First-principles data

With MS0, we obtain for I_Se in 2H-NbSe2 (1 in 16) (remark: doubtful: it includes the strain energy of another functional's geometry) a substitutional energy of -0.1 eV.